We ran r²SCAN+rVV10 on Ta(NMe2)5 adsorbed on bare cubic TaN(100), distorted (associative (non-dissociative) adsorption at 0.65 nm⁻²) (remark: partly dissociated, with a bond stretched by over 18%; the thin slab distorts; the surface is metastable, as it has a lower form) and found that its shortest bond length between an N atom of the adsorbate and an Ta atom of the surface is 2.23 Å, its shortest bond length between an H atom of the adsorbate and an Ta atom of the surface is 2.23 Å, its shortest bond length between an Ta atom of the adsorbate and an N atom of the surface is 2.09 Å, its largest change in Ta-N bond length on adsorption is 0.468 Å, its largest change in C-N bond length on adsorption is 0.029 Å and its largest change in C-H bond length on adsorption is -0.019 Å.